GGA-PBEsol gives the (001) face of rock-salt rubidium hydride [Fm-3m, no. 225] (11.9 Å film) a surface energy of 0.13 J/m².